We ran DFT-HSE06 on tetragonal Zn₂CdHgSe₄ [No. 121] and found that its computed Eg is 1.33 eV.
When hexagonal HfPdSb [No. 189] (+1% biaxial strain in the (0001) plane) is calculated with HSEsol, the computed Eg is 0.00 eV.
We ran CAM-B3LYP on triclinic C₁₀H₁₄O₄Ni [No. 2] and found that its computed Eg is 6.95 eV.
We ran HSE06+D3 on monoclinic ZrSn₂S₂Se₄ [No. 8] (at 1 GPa) and found that its computed Eg is 0.96 eV.